Simulation summary

formula	symmetry	case	method	result
V2WO8	#1	P1 order with 75% unlike pairs	EV93	conduction-band effective mass 1.32 m0
TiNiAl6	#12	C2/m order with 50% unlike pairs	LDA	density of states within about 0.4 eV of the Fermi energy 0.445 states/eV per atom
CuSnSb	#216	-	PET-OMAD-S (machine-learned potential)	compression modulus 72 GPa
Y4PtAl3	Pmm2	-4.5% biaxial strain in the (010) plane, other dimensions held	MN12-L	density of states within about 0.2 eV of the Fermi energy 0.795 states/eV per atom